Compound  Case  Functional  Largest Br-Ga-N angle [degrees]
gaseous GaBr3(NCMe)⁺  doublet, cation of: (acetonitrile)tribromogallium  ωB97X-D3(BJ)  111